{"compound": "Au1 S2 Sb1", "space_group": "C2/m", "system": "external pressure of 0.5 GPa", "method": "DFT-PBE", "unit-cell parameter a [angstrom]": 6.984, "length of lattice vector b [angstrom]": 3.873, "unit-cell parameter c [angstrom]": 7.367, "volumetric mass density [g/cc]": 7.291, "mean nearest-neighbour distance [angstrom]": 2.638, "shortest Au nearest-neighbour distance [angstrom]": 2.587}
{"compound": "AlBN2", "space_group": "P-3m1", "system": "at 1 GPa", "method": "PBE+D3(BJ)", "unit-cell parameter a [angstrom]": 2.864, "unit-cell parameter c [angstrom]": 13.28, "volumetric mass density [g/cc]": 2.316, "mean nearest-neighbour distance [angstrom]": 1.654, "shortest Al nearest-neighbour distance [angstrom]": 1.654, "maximum first-shell bond length around aluminum [angstrom]": 1.654}